Computed values

DFT-r2SCAN run on Ga₃PSb₂ (No. 44), biaxial ε_∥ = -1.2%, (010) plane finished: theoretical bandgap = 0.53 eV
DFT (LDA) run on ordered GaP₀.₅As₀.₅ (No. 6), biaxial ε_∥ = +1.2%, (010) plane finished: direction-averaged hole mass m_h (harmonic mean) = 0.135 m_0, strain energy = 3.119 meV per atom, average in-plane stress (tensile positive) = 2.077 GPa
PBE+D3 run on ordered AlAs₀.₅Sb₀.₅ (No. 160) finished: direction-averaged hole mass m_h (harmonic mean) = 0.193 m_0, VRH shear modulus G = 34.75 GPa, modulus of elasticity (Hill average) = 87.14 GPa, c11 = 110.3 GPa, c12 = 35.00 GPa
DFT-PBEsol run on TiNiSi4 (R-3m) finished: volume per atom = 14.4 Å³ per atom